{"formula": "Si3Ge", "sg": "P-4m2, tetragonal", "xc": "r2SCAN", "remark": "doubtful: it includes the strain energy of another functional's geometry", "ΔH_mix from the Fd-3m end members Si and Ge [meV per atom]": 12.55}